First-principles data

La2H3 (P-3m1)
functional: r²SCAN+rVV10
enthalpy of formation: -0.58 eV/atom